CaRh2In2 [P4/mbm, #127] by r2SCAN → reflectivity for light of wavelength 450 nm 42 %, reflectivity for light of wavelength 550 nm 45 %, reflectivity for light of wavelength 633 nm 51 %, reflectivity for light of wavelength 650 nm 52 %
AcGa(PO4)2 [P-3, #147] by r2SCAN → mean atomic volume 12.3 Å³/atom
LaMgCu2Si2 [P-3m1, #164] by r2SCAN → real part of the dielectric function at 633 nm 3.6, Im(ε) at 633 nm 14
Ba4LuIr3O12 [R-3m, #166] by HSE06 → calculated direct gap E_g^dir 0.76 eV
MgBeB14 [Imma, #74] by r2SCAN → energy offset between the first and second valence bands 0.02 eV
ordered Ba1.5Sr0.5ZnWO6 [R3m, #160] by r2SCAN → B/G ratio 2.25, longitudinal wave speed c_L 5.55 km/s, shear-wave speed c_s 2.94 km/s, average elastic wave velocity v_m 3.28 km/s, T_Debye 413 K, theoretical minimum κ_L 1.1 W/mK
Ti2Co2Ga [Immm, #71] by r2SCAN → elastic stiffness constant C44 24.0 GPa, elastic stiffness constant C55 50.9 GPa, elastic stiffness constant C66 69.6 GPa
MnGeF6 [R-3] by r²SCAN+U → average on-site plus induced spin moment μ_s per Mn 5 μB
LiBaLuO3 [Cmcm, #63] by r2SCAN → EFG V_zz (Li) -0.088 ×10²¹ V/m², asymmetry parameter of the electric field gradient at Li 0.28, Li quadrupolar coupling constant C_Q (absolute value) 0.086 MHz, highest-frequency Li NQR line 0.043 MHz, EFG V_zz (Ba) 10.3 ×10²¹ V/m², asymmetry parameter of the electric field gradient at Ba 0.27
TiSnS4 [P2/m, #10] by r²SCAN+rVV10 → absorption cross section per unit volume of a small sphere in water from 400 to 700 nm 11 μm²/μm³, absorption cross section per unit volume of a small sphere in water from 700 to 1350 nm 2.8 μm²/μm³
Sr3AlBi3 [Cmce, #64] by r²SCAN+rVV10 → mean atoms-in-molecules (AIM) basin volume for Sr 22.3 Å3, mean atoms-in-molecules (AIM) basin volume for Al 12.6 Å3, mean atoms-in-molecules (AIM) basin volume for Bi 57.1 Å3
AcHgIO6 [P312, #149] by r²SCAN shifted to the HSE06 gap → refractive index at 589 nm (E ⊥ c) 1.99, refractive index n_c at 589 nm 1.92
SrNiAuSn2 [P4/nmm] by r2SCAN → plasma energy ħω_p 5.08 eV, rms Fermi velocity ⟨v_F²⟩^(1/2) 7.33 ×10⁵ m/s, interconnect figure of merit ρλ 14.5 ×10⁻¹⁶ Ω m², min. plasma freq. 4.61 eV, ħω_p (max) 5.30 eV, product of resistivity and electron mean free path along the most favourable axis 13.1 ×10⁻¹⁶ Ω m²
TbMo2SbO9 [C2/c, #15] by HSE06 (remark: 4f levels left out) → calculated bandgap 4.23 eV
Ca3Pd4Si2 [C2/m, #12] by r2SCAN (remark: metallic, and in good metals electrons carry most of the heat) → B/G ratio 3.02, longitudinal wave speed c_L 4.58 km/s, shear-wave speed c_s 2.20 km/s, average elastic wave velocity v_m 2.47 km/s, T_Debye 270 K, theoretical minimum κ_L 0.67 W/mK
B2 TmIr by r2SCAN → size of the spin moment μ_S per iridium atom with spin-orbit interaction, neglecting 4f moments 0.16 μB, net non-4f spin moment including spin–orbit interaction 0.11 μB per formula unit
Tl2YNpO8 [Cmmm] by r²SCAN + SOC → valence-band spin splitting Δ_v 0.00 meV, valence-band linear Rashba/Dresselhaus spin-splitting coefficient 0.00 eV Å, spin splitting of the conduction band 0.00 meV, conduction-band spin-splitting coefficient α 0.00 eV Å
TiPdGe [P-62m, #189] by r2SCAN → electronic density of states at the Fermi level N(E_F) 0.36 per eV per atom
Ni5PtAl6 [Cmmm, #65] by r2SCAN → reflectivity for light of wavelength 450 nm 47 %, reflectivity for light of wavelength 550 nm 38 %, reflectivity for light of wavelength 633 nm 34 %, reflectivity for light of wavelength 650 nm 35 %
LaRuIr2Ga4 [R-3m, #166] by r2SCAN → electronic density of states at the Fermi level N(E_F) 0.36 per eV per atom
Ra2Te3 [P-1] by r²SCAN+rVV10 shifted to the HSE06 gap → refractive index at 589 nm in a direction 53° from the a axis 2.48, refractive index at 589 nm at 29° to the c axis 2.51, n(589 nm) at 52° from the b axis 6.48
Ta6WFe [I4/mmm, #139] by r2SCAN → formation energy from the elements -0.01 eV per atom
BaZn3Sb3 [R-3, #148] by r²SCAN+rVV10 → worst-axis resistivity scaling figure of merit ρ_0 × λ 136 ×10⁻¹⁶ Ω m²
C4H10Cl3N2O2U [P-1, #2] by r²SCAN+rVV10 → bulk elastic modulus 16 GPa
CaRh6Bi4 [P-6m2] by r2SCAN → minimum rhodium–bismuth bond distance d_min 2.65 angstrom, minimum calcium–bismuth bond distance d_min 3.26 angstrom
C5H5AuClNO [P-1, #2] by r²SCAN+rVV10 → minimum hydrogen–chlorine bond distance d_min 2.18 angstrom
USnBr6 [P-1, #2] by r²SCAN+rVV10 → bulk elastic modulus 10 GPa
Ti3VN4 [Pm-3m] by r2SCAN → G-modulus 202 GPa, Young's modulus 491 GPa, negative ratio of transverse to axial strain 0.22, crystallographic density D_x 5.54 g/cm³, hydrostatic bulk modulus 289 GPa, universal elastic anisotropy (A_U) 0.12
GdCo3P2 [Pmmn, #59] by r2SCAN → electronic density of states at the Fermi level N(E_F) 0.49 per eV per atom
Na6Br5Cl [C2/m, #12] by r²SCAN+rVV10 → EFG V_zz (Cl) 0.036 ×10²¹ V/m², asymmetry parameter of the electric field gradient at Cl 0.60, Cl quadrupolar coupling constant C_Q (absolute value) 0.072 MHz, highest-frequency Cl NQR line 0.038 MHz
La3BiS6 [R-3] by r²SCAN+rVV10 → hull distance 78 meV per atom, atomization energy per atom 5.31 eV per atom, crystallographic density D_x 4.62 g/cm³, heat of formation with spin-orbit effects included -1.908 eV per atom
Sr2Pd4InSb3 [P-4m2, #115] by r2SCAN → unscreened plasma energy of the conduction electrons 4.61 eV, lowest principal unscreened plasma frequency 3.86 eV, ħω of the lowest plasmon 12.22 eV, localized surface plasmon resonance quality factor −ε_1/ε_2 at 633 nm 0.62, solar-weighted absorptance of an optically thick sample 40 %, daylight transmittance of a 10 nm film 49 %